First-principles data

Q: What does HSE give for hydrogen at an interstitial site near the interface of nitrided SiO2 with the polar basal faces of 4H-SiC (1.0 Å into the 4H-SiC from interface 1, the Si face, (0001), of 4H-SiC against nitrided SiO2, bonded to 1 C + 1 Si at charge +1, bonded to 2 Si at charge -1) (remark: one site in one model; a metastable level; this method missed its lab check)?
A: The +1/0 trap level above the valence band edge of 4H-SiC is 2.22 eV, the ε(+1/0) relative to the conduction band minimum of 4H-SiC, measured downward is 0.91 eV, the +1/0 trap level above the valence band edge of amorphous SiO2 is 4.77 eV and the Ec − E(+1/0), amorphous SiO2 is 2.70 eV.